Computed values

Crystal & Space group & experiment & Functional & Result \\
\hline
rhombohedral Bi$_{2}$HgNa$_{4}$ & R-3m & - & optB88-vdW & volumetric mass density 4.74 g cm⁻³; density of states at the Fermi energy 0.01 per eV per atom \\
cubic RhLiCs$_{2}$Cl$_{6}$ & Fm-3m & - & r²SCAN+rVV10 & volumetric mass density 3.91 g cm⁻³; cohesive energy (E$_{coh}$) 3.46 eV per atom \\
monoclinic LiTe$_{2}$Cl$_{3}$ & C2/m & - & r²SCAN+D4 & volumetric mass density 3.49 g cm⁻³; energy relative to the most stable decomposition products 87 meV atom⁻¹ \\
orthorhombic IrRhNi & Imm2 & - & DFT-r2SCAN & volumetric mass density 15.22 g cm⁻³; energy relative to the most stable decomposition products 36 meV atom⁻¹; cohesive energy (E$_{coh}$) 5.72 eV per atom; density of states at the Fermi energy 1.27 per eV per atom \\
CaNbO2N & Pmc21 & - & DFT-r2SCAN & volumetric mass density 4.78 g cm⁻³; energy relative to the most stable decomposition products 2 meV atom⁻¹; cohesive energy (E$_{coh}$) 6.34 eV per atom \\
monoclinic LaBN & C2/m & - & DFT-r2SCAN & volumetric mass density 6.08 g cm⁻³; energy relative to the most stable decomposition products 56 meV atom⁻¹; cohesive energy (E$_{coh}$) 6.20 eV per atom; density of states at the Fermi energy 0.28 per eV per atom \\
monoclinic MoO$_{3}$·H$_{2}$O & P2$_{1}$/c & H2MoO4 (phase not stated): density 3.112 g/cm³ & r²SCAN+rVV10 & volumetric mass density 3.89 g cm⁻³; energy relative to the most stable decomposition products 0 meV atom⁻¹; cohesive energy (E$_{coh}$) 4.81 eV per atom \\
tetragonal Pd$_{2}$LaGe$_{2}$ & I4/mmm & - & DFT-r2SCAN & volumetric mass density 8.47 g cm⁻³; energy relative to the most stable decomposition products -27 meV atom⁻¹; cohesive energy (E$_{coh}$) 4.86 eV per atom; density of states at the Fermi energy 0.51 per eV per atom \\
V2H & I41/amd & - & DFT-r2SCAN & volumetric mass density 6.00 g cm⁻³; energy relative to the most stable decomposition products 9 meV atom⁻¹; cohesive energy (E$_{coh}$) 4.07 eV per atom; density of states at the Fermi energy 0.71 per eV per atom \\
orthorhombic AuNiBa$_{4}$ & Pmc2$_{1}$ & - & DFT-PBEsol & volumetric mass density 5.50 g cm⁻³; density of states at the Fermi energy 1.09 per eV per atom \\
orthorhombic Ti$_{3}$NaN$_{4}$ & Cmmm & - & DFT-r2SCAN & volumetric mass density 4.70 g cm⁻³; cohesive energy (E$_{coh}$) 5.82 eV per atom; density of states at the Fermi energy 0.19 per eV per atom \\
rhombohedral NbTaNa$_{2}$O$_{6}$ & R3 & - & r²SCAN+rVV10 & volumetric mass density 5.87 g cm⁻³; energy relative to the most stable decomposition products 4 meV atom⁻¹; cohesive energy (E$_{coh}$) 6.30 eV per atom \\
rhombohedral CuPSe$_{3}$ & R-3 & - & DFT-r2SCAN & volumetric mass density 4.80 g cm⁻³; energy relative to the most stable decomposition products 17 meV atom⁻¹; cohesive energy (E$_{coh}$) 3.10 eV per atom; density of states at the Fermi energy 0.45 per eV per atom \\
tetragonal Ag$_{2}$SiP$_{2}$ & I-42d & - & DFT-r2SCAN & volumetric mass density 5.53 g cm⁻³; energy relative to the most stable decomposition products -15 meV atom⁻¹; cohesive energy (E$_{coh}$) 3.55 eV per atom \\
hexagonal RuScGe & P-62m & - & DFT-r2SCAN & volumetric mass density 7.51 g cm⁻³; energy relative to the most stable decomposition products -119 meV atom⁻¹; cohesive energy (E$_{coh}$) 5.58 eV per atom; density of states at the Fermi energy 0.28 per eV per atom \\
PdZr2SeS3 & Pm & - & DFT-r2SCAN & volumetric mass density 5.10 g cm⁻³; energy relative to the most stable decomposition products 31 meV atom⁻¹; cohesive energy (E$_{coh}$) 5.30 eV per atom \\
orthorhombic PdCsBr$_{3}$ & Fmmm & - & r²SCAN+rVV10 & volumetric mass density 3.94 g cm⁻³; cohesive energy (E$_{coh}$) 2.92 eV per atom \\
rhombohedral Ta$_{3}$Ba$_{4}$LiO$_{12}$ & R3m & - & DFT-PBEsol & volumetric mass density 7.82 g cm⁻³ \\
trigonal Ni$_{2}$LiGe$_{2}$ & P-3m1 & - & DFT-r2SCAN & volumetric mass density 6.76 g cm⁻³; energy relative to the most stable decomposition products 32 meV atom⁻¹; cohesive energy (E$_{coh}$) 4.02 eV per atom; density of states at the Fermi energy 0.29 per eV per atom \\
orthorhombic CdPb$_{2}$AgO$_{6}$ & Cmmm & - & DFT-r2SCAN & volumetric mass density 8.51 g cm⁻³; cohesive energy (E$_{coh}$) 3.53 eV per atom; density of states at the Fermi energy 0.125 per eV per atom \\
tetragonal Mg$_{2}$NaRbF$_{6}$ & I4mm & - & DFT-PBEsol & volumetric mass density 3.52 g cm⁻³ \\
trigonal Sn$_{2}$NaCsP$_{2}$ & P-3m1 & - & optB88-vdW & volumetric mass density 4.25 g cm⁻³; density of states at the Fermi energy 0.00 per eV per atom \\
tetragonal SrLi$_{2}$Ge$_{2}$ & I4/mmm & - & DFT-PBEsol & volumetric mass density 3.88 g cm⁻³; density of states at the Fermi energy 0.39 per eV per atom \\
orthorhombic CoVP & Pnma & - & DFT-r2SCAN & volumetric mass density 6.85 g cm⁻³; energy relative to the most stable decomposition products -165 meV atom⁻¹; cohesive energy (E$_{coh}$) 5.10 eV per atom; density of states at the Fermi energy 0.07 per eV per atom \\
K2NiF4-type barium orthoplumbate & - & density 7.34 g/cm³ (tetragonal) & r²SCAN+rVV10 & volumetric mass density 7.37 g cm⁻³; energy relative to the most stable decomposition products -21 meV atom⁻¹; cohesive energy (E$_{coh}$) 4.97 eV per atom \\
tetragonal RhCa$_{2}$BN$_{2}$ & P4/mmm & - & DFT-r2SCAN & volumetric mass density 4.34 g cm⁻³; cohesive energy (E$_{coh}$) 5.20 eV per atom; density of states at the Fermi energy 0.028 per eV per atom \\
orthorhombic CoNbP & Pnma & - & DFT-PBEsol & volumetric mass density 8.15 g cm⁻³; density of states at the Fermi energy 0.74 per eV per atom \\
orthorhombic Hf$_{2}$AsTe$_{4}$Br & Pmm2 & - & rev-vdW-DF2 & volumetric mass density 7.67 g cm⁻³; density of states at the Fermi energy 0.348 per eV per atom \\
TaO2(CNO) & C2/m & - & r²SCAN+rVV10 & volumetric mass density 4.85 g cm⁻³; energy relative to the most stable decomposition products 731 meV atom⁻¹; cohesive energy (E$_{coh}$) 6.18 eV per atom \\
tetragonal IrPd$_{3}$K$_{2}$Te$_{4}$ & P-4m2 & - & DFT-r2SCAN & volumetric mass density 6.97 g cm⁻³; energy relative to the most stable decomposition products 192 meV atom⁻¹; cohesive energy (E$_{coh}$) 3.47 eV per atom; density of states at the Fermi energy 0.81 per eV per atom \\
tetragonal GaFeNa$_{2}$Te$_{4}$ & I-42m & - & r²SCAN+rVV10 & volumetric mass density 5.05 g cm⁻³; cohesive energy (E$_{coh}$) 3.07 eV per atom \\
delafossite silver indium oxide & - & - & r²SCAN+rVV10 & volumetric mass density 7.25 g cm⁻³; energy relative to the most stable decomposition products -21 meV atom⁻¹; cohesive energy (E$_{coh}$) 4.15 eV per atom \\